Computed values

Q: What does HSE06 at r²SCAN's lattice give for the point defect Si_Al in w-AlN (q = -1, point group Cs)?
A: The mean separation of the defect's silicon atom from 3 neighbouring nitrogen atoms is 1.803 Å.